First-principles data

Crystal; Space group; System; Method; Result
monoclinic Ba2GaAsO; No. 11; -; r²SCAN+rVV10; electron effective mass m* 0.23 m_e
tetragonal Sr5Bi2O2; No. 123; -; r²SCAN+rVV10; "rigidity modulus 27.7 GPa; Young's modulus of elasticity 69.6 GPa; Poisson coefficient 0.26; D_calc 5.75 g cm⁻³; bulk modulus (K) 47.5 GPa; AU 0.84"
cubic Sc3Ni6Ga2; No. 229; -; r2SCAN; "average Bader charge of Sc 1.39 e; average Bader charge of Ni -0.57 e; average Bader charge of Ga -0.37 e"
TlCa3I8; R-3m; -; r²SCAN+rVV10; density of states at the Fermi level 0.33 per eV per atom
orthorhombic ScAu; No. 63; -; r2SCAN; "CIE L* 78; a* value 3; yellowness (b*) 16; CIE 1976 a,b chroma 16"
hexagonal ZrCo6Sn6; No. 191; -; r2SCAN; "Zr-site Vzz -0.28 ×10²¹ V/m²; asymmetry parameter of the electric field gradient at Zr 0.00; magnitude of e²qQ/h at the Zr site 1.17 MHz; highest pure quadrupole resonance frequency of zirconium 0.352 MHz; Co-site Vzz 5.89 ×10²¹ V/m²; asymmetry parameter of the electric field gradient at Co 0.63"
rhombohedral LaCo2Ru; No. 166; -; r2SCAN; "La-site Vzz -15.1 ×10²¹ V/m²; asymmetry parameter of the electric field gradient at La 0.00; magnitude of e²qQ/h at the La site 75.3 MHz; highest pure quadrupole resonance frequency of lanthanum 16.1 MHz; Co-site Vzz 7.32 ×10²¹ V/m²; asymmetry parameter of the electric field gradient at Co 0.00"
orthorhombic Ta5Ga; No. 65; -; r2SCAN; "real part of the dielectric function at 633 nm -0.88; dielectric loss factor ε″ at 633 nm wavelength 26"
orthorhombic Ca2Ga2Sn2O9; No. 60; -; r2SCAN; B0 127 GPa
Ge; P43212; -; HSE06; "theoretical lowest direct bandgap 0.96 eV; theoretical fundamental gap including spin–orbit effects 0.92 eV"
Ca2AgAu; P21/m; -; r2SCAN; "Ca 3d partial density of states at the Fermi level per eV per Ca atom 0.57; Ag 4d partial density of states at the Fermi level per eV per Ag atom 0.028; Au 5d partial density of states at the Fermi level per eV per Au atom 0.047"
tetragonal Hf4IrAg; No. 123; -; r2SCAN; "intensity reflection coefficient at 450 nm 49 %; intensity reflection coefficient at 550 nm 55 %; intensity reflection coefficient at 633 nm 50 %; intensity reflection coefficient at 650 nm 50 %"
orthorhombic CaYCuTe2Se; No. 63; -; r²SCAN+rVV10; "Ca-site Vzz -1.04 ×10²¹ V/m²; asymmetry parameter of the electric field gradient at Ca 0.71; magnitude of e²qQ/h at the Ca site 1.03 MHz; highest pure quadrupole resonance frequency of calcium 0.209 MHz; Y-site Vzz -0.64 ×10²¹ V/m²; asymmetry parameter of the electric field gradient at Y 0.94"
tetragonal Ra4SrBr10; No. 87; -; r²SCAN+rVV10; formation energy -2.5 eV per atom
trigonal K3Na(SO3)2; No. 164; -; r2SCAN; "Na-site Vzz 0.036 ×10²¹ V/m²; asymmetry parameter of the electric field gradient at Na 0.00; magnitude of e²qQ/h at the Na site 0.090 MHz; highest pure quadrupole resonance frequency of sodium 0.045 MHz; S-site Vzz -19.0 ×10²¹ V/m²; asymmetry parameter of the electric field gradient at S 0.00"
monoclinic Ba2UNpS6; No. 14; -; r²SCAN+rVV10; "hole effective mass at 8 degrees from the direction perpendicular to the ab plane 2.6 m_e; hole effective mass mh* at 8° from [100] 4.0 m_e; hole effective mass along the b axis 8.4 m_e"
orthorhombic Nb6CrRu5; No. 65; -; r2SCAN; "average Bader charge of Nb 1.01 e; average Bader charge of Cr -0.18 e; average Bader charge of Ru -1.18 e"
monoclinic ZnTeO4; No. 13; -; r²SCAN shifted to the HSE06 gap; "n∞ 2.01; high-frequency dielectric constant ε∞ 4.04; 589 nm refractive index 2.07; double refraction at long wavelengths 0.070; optical birefringence at 589 nm 0.073; Abbe number 23"
Pd3Pt2Au2; P-1; -; r2SCAN; "Pd 4d partial density of states at the Fermi level per eV per Pd atom 1.32; Pt 5d partial density of states at the Fermi level per eV per Pt atom 1.72; Au 5d partial density of states at the Fermi level per eV per Au atom 0.36"
triclinic Na2Sb5O3(SCN)2F9; No. 2; -; r²SCAN+rVV10 shifted to the HSE06 gap; "n∞ 1.93; high-frequency dielectric constant ε∞ 3.72; 589 nm refractive index 2.00; double refraction at long wavelengths 0.231; optical birefringence at 589 nm 0.264; Abbe number 19"
orthorhombic TaAl2; No. 63; -; r2SCAN; "Fermi-level DOS including spin-orbit effects 0.28 per eV per atom; cohesive energy with SOC 5.19 eV per atom"
tetragonal YTi2Ga4; No. 139; -; r2SCAN; "NN Ga–Ga separation 2.60 Å; NN Ti–Ti separation 2.76 Å; Y–Ga nearest-neighbor distance 2.89 Å"
Ba2Mg4Sn3Bi; P-4m2; 119Sn Mössbauer spectrum; r2SCAN; mean isomer shift δ with respect to CaSnO3 or SnO2 1.96 mm/s
triclinic Au7Al2Sn2; No. 2; -; r2SCAN; "Au 5d partial density of states at the Fermi level per eV per Au atom 0.088; Al 3p partial density of states at the Fermi level per eV per Al atom 0.36; Sn 5s partial density of states at the Fermi level per eV per Sn atom 0.099; Sn 5p partial density of states at the Fermi level per eV per Sn atom 0.48"